Simulation summary

Q: What does r²SCAN+rVV10 give for Ti_1 on Ta(110) (remark: functionals disagree on its spin)?
A: The shortest adatom–Ta bond length at the global-minimum site is 2.64 Å, the elevation above the unadsorbed surface's outermost atom at the energetically lowest site is 1.98 Å, the Bader charge in the ground-state adsorption site is 0.54 e and the size of the adatom's Hirshfeld spin moment at its lowest-energy binding site is 1.63 μ_B.